{"formula": "Ba2GaBi5", "sg": "I4mm", "xc": "r2SCAN+rVV10", "magnitude of CQ(Ga) [MHz]": 2.92, "highest Ga NQR frequency [MHz]": 1.46}
{"formula": "Sr2Ni4ZnSb3", "sg": "P-4m2", "xc": "r2SCAN meta-GGA", "magnitude of CQ(Zn) [MHz]": 8.81, "highest Zn NQR frequency [MHz]": 2.64}